Q: What does r2SCAN meta-GGA give for Mg3Pt5B [P63/mcm]?
A: The magnetic moment is 0.00 μB per atom.

Task: estimate the r²SCAN+U+rVV10 result for Mo1 O3 Y1 [Pnma, No. 62].
Answer: magnetic moment 0.00 μB per atom

Q: What does r2SCAN meta-GGA give for skutterudite CoAs3 [Im-3]?
A: The magnetic moment is 0.00 μB per atom.

Task: estimate the r2SCAN meta-GGA result for Cs2 Ge4 Ni1 Pt3 [I2₁2₁2₁, No. 24].
Answer: magnetic moment 0.00 μB per atom

Q: What does r²SCAN+rVV10 give for Hg2CdBe3Te6 [C2]?
A: The magnetic moment is 0.00 μB per atom.

Q: What does r²SCAN+rVV10 give for Co2 Ga2 Rh3 Te8 [P3̄m1, No. 164]?
A: The magnetic moment is 0.00 μB per atom.

Q: What does r²SCAN+rVV10 give for Hf1 Ra1 S3 [I4/mcm, No. 140]?
A: The magnetic moment is 0.00 μB per atom.

Task: estimate the r2SCAN meta-GGA result for Cr8 Ni3 Zn1 [C2/m, No. 12].
Answer: magnetic moment 0.00 μB per atom

Task: estimate the r2SCAN meta-GGA result for Ge2 Mo3 N2 [Pbcm, No. 57].
Answer: magnetic moment 0.03 μB per atom

Q: What does r2SCAN meta-GGA give for Cd2 Hf3 N2 [P6₃/mmc, No. 194]?
A: The magnetic moment is 0.00 μB per atom.

Task: estimate the r²SCAN+rVV10 result for Au1 Pt2 Se6 [C2/m, No. 12].
Answer: magnetic moment 0.00 μB per atom

Task: estimate the r2SCAN meta-GGA result for Ag1 Cs1 Hf1 Te3 [Cmcm, No. 63].
Answer: magnetic moment 0.00 μB per atom

Task: estimate the r2SCAN meta-GGA result for Cu1 Nd3 S7 Si1 [P6₃, No. 173] (remark: 4f moments left out).
Answer: magnetic moment 0.00 μB per atom

Task: estimate the r²SCAN+U result for Ir1 Na2 Ni1 O6 [R3, No. 146].
Answer: magnetic moment 0.00 μB per atom

Q: What does r2SCAN meta-GGA give for Co1 Fe5 Pd1 V1 [P4/mmm, No. 123]?
A: The magnetic moment is 0.00 μB per atom.

Q: What does r2SCAN meta-GGA give for Ru3 S5 Se1 [Pmn2₁, No. 31]?
A: The magnetic moment is 0.00 μB per atom.

Task: estimate the r²SCAN+rVV10 result for Cl6 Cu2 Re1 [P1̄, No. 2].
Answer: magnetic moment 0.00 μB per atom

Q: What does r2SCAN meta-GGA give for Ba2 Pd3 [Cmce, No. 64]?
A: The magnetic moment is 0.00 μB per atom.

Task: estimate the HSE06 hybrid DFT result for Al3 B8 Ce1 In4 O24 [R3̄, No. 148] (remark: the magnetic order is undecided).
Answer: magnetic moment 0.03 μB per atom

Task: estimate the r2SCAN meta-GGA result for ZrAl3-type Pd3Tl [I4/mmm].
Answer: magnetic moment 0.00 μB per atom

Task: estimate the HSE06 hybrid DFT result for Ni1 S5 Zn4 [I4̄, No. 82].
Answer: magnetic moment 0.00 μB per atom

Task: estimate the r²SCAN+U result for Cs1 F3 V1 [P6₃/mmc, No. 194].
Answer: magnetic moment 0.00 μB per atom

Task: estimate the r²SCAN+rVV10 result for LaTeI [Pnma].
Answer: magnetic moment 0.00 μB per atom

Q: What does r²SCAN+U give for O12 Rh2 W3 [R3̄, No. 148]?
A: The magnetic moment is 0.00 μB per atom.